First-principles data

SF6 on the siloxane-terminated α-quartz SiO2(0001) surface, molecular adsorption, coverage 0.70 nm⁻² by r²SCAN+rVV10 (remark: not checked against measurements) => ΔE_ads (negative means binding) -0.24 eV
octafluorocyclobutane adsorbed on fluorinated monoclinic HfO2(001), with 7.6 bridging F per nm², molecular adsorption, coverage 0.95 nm⁻² by r²SCAN+rVV10 (remark: not checked against measurements; one of several forms of this termination; the surface is metastable, as it has a lower form) => ΔE_ads (negative means binding) -0.64 eV
adsorbed OH on a fluorinated α-Al2O3 (0001) surface carrying 15.3 bridging F atoms per nm², molecular adsorption, coverage 0.73 nm⁻² by RPBE-D3//r²SCAN+rVV10 (remark: not checked against measurements) => ΔE_ads (negative means binding) -0.13 eV
Ru(C6H6)(chd) adsorbed on Ru(0001) precovered with 7.5 NH per nm², 1.59 nm² cell, chd: 1,3-cyclohexadiene by rev-vdW-DF2 (remark: this method missed its lab check on clean surfaces) => binding energy to the surface (negative if bound) -0.84 eV
CO on the wurtzite ZnO (10-10) surface, bare, molecular adsorption, coverage 0.75 nm⁻² by RPBE-D3//r²SCAN+rVV10 => ΔE_ads (negative means binding) -0.53 eV
N2H4 on clean Si(100)-p(2×2) with buckled dimers, molecular adsorption, coverage 0.85 nm⁻² by rev-vdW-DF2//r²SCAN+rVV10 (remark: the same calculation in r2SCAN+rVV10 missed its lab check; at best metastable, as a reacted form is lower in r2SCAN+rVV10) => ΔE_ads (negative means binding) -1.70 eV
MoOI3_ads on molybdenum (110) by r²SCAN+rVV10//rev-vdW-DF2 (remark: the same calculation in rev-vdW-DF2 missed its lab check; some starts fell apart, so it may be short-lived) => binding energy to the surface (negative if bound) -7.53 eV, formation energy ΔEf with respect to solid molybdenum and gaseous HI, H2O and H2 -8.35 eV
SiH4 adsorbed on TiN(111), with a full layer of O in the places of the next N, and H on one O in three, coverage 1.08 per nm², intact by vdW-DF2 (remark: not checked against measurements; an idealized termination) => ΔE_ads (negative means binding) -0.32 eV